silicon in GaN
functional: VASP (PBE+U)
level above the valence edge: 1.538 eV
log10 of the hole capture coefficient: -13.6 cm³/s
luminescence energy: 1.46 eV